First-principles data

LuMnSn [P4/nmm] by r²SCAN => maximum on-site magnetic moment 3.99 Bohr magnetons, saturation magnetic polarisation J_s 0.00 T, Fermi-level spin polarization magnitude 0.0 %, energy advantage of parallel spin alignment over the best alternative arrangement -5.4 meV per magnetic atom